DFT results

formula & space group & theory & remark & formation energy [eV atom⁻¹] \\
\hline
TaSiCSn & P3m1 & PBE & doubtful: it includes the strain energy of another functional's geometry & 0.56 \\